Calculated properties

| crystal | method | result |
|---|---|---|
| Cmcm MgTi2O5(001) on P21/m V2O5(001) | r²SCAN+rVV10 with HSE06 band edges | valence band lineup (MgTi2O5 measured from V2O5) 1.96 eV; conduction band lineup (MgTi2O5 measured from V2O5) 3.58 eV |
| cubic BaF2(111)/hexagonal Al5C3N(0001) interface | r²SCAN+rVV10 with HSE06 band edges | valence band lineup (BaF2 measured from Al5C3N) -5.46 eV; conduction band lineup (BaF2 measured from Al5C3N) 1.08 eV |
| Pnma YF3(101) on R-3m Ba2NF(0001) | r²SCAN+rVV10 with HSE06 band edges | valence band lineup (YF3 measured from Ba2NF) -7.01 eV; conduction band lineup (YF3 measured from Ba2NF) 1.46 eV |
| tetragonal ZnF2(100)/zircon-type ZrSiO4(110) interface, fit 2 | r²SCAN+rVV10 with HSE06 band edges | valence band lineup (ZnF2 measured from ZrSiO4) -1.33 eV; conduction band lineup (ZnF2 measured from ZrSiO4) -1.67 eV |